First-principles data

formula, space group, functional, shear modulus [GPa], modulus of elasticity in tension [GPa]
K3Na5Ba4O8, P-3m1, r2SCAN+rVV10, 26, 66